Task: estimate the HSE06 result for NiAs-type titanium monosulfide.
Answer: density of states within about 0.4 eV of the Fermi energy 0.373 states/eV per atom

Task: estimate the PBEsol result for Si substituting for Al (next to 3 C) in Al8C3N4 (R-3m, #166) (12.5% Si substitution).
Answer: density of states within about 0.4 eV of the Fermi energy 0.135 states/eV per atom

Q: What does LDA give for Ti4SiC2S (P-6m2)?
A: The density of states within about 0.4 eV of the Fermi energy is 0.368 states/eV per atom.

Task: estimate the PBEsol result for Br substituting for C in V2GaC (P63/mmc, #194) (1 out of 8).
Answer: density of states within about 0.4 eV of the Fermi energy 0.669 states/eV per atom